DFT (LDA) gives wurtzite Al0.83Sc0.17N with Ga on 50% of the cation sites (stress-free, one quasi-random Ga24Al16Sc8N48 cell) (remark: the same calculation in r2SCAN+rVV10 missed its lab check) a kt² of 6.7 %.

r2SCAN+rVV10//rev-vdW-DF2 gives atomic Si adsorbed on Ni-terminated δ-Ni2Si(100) (axes b < a < c) (remark: the same calculation in rev-vdW-DF2 missed its lab check; the surface itself rearranges) an E_f (vs. SiH4(g), H2(g)) of -0.56 eV.